{"formula": "Zr₅GeN₈", "sg": "I-4", "xc": "M06", "computed energy gap [eV]": 2.82}
{"formula": "BaCdBiF", "case": "(100) film, about 9 Å thick (on the ordered crystal's own axes), with P for the outermost Bi", "xc": "HSE06 hybrid DFT", "computed energy gap [eV]": 0.94}
{"formula": "TiPt₂", "sg": "Immm", "case": "(010) facet, 9.4 Å thick layer", "xc": "HSE06 hybrid DFT", "computed energy gap [eV]": 0.00}
{"formula": "Re₂Al", "sg": "I4/mmm", "xc": "r2SCAN meta-GGA", "computed energy gap [eV]": 0.00}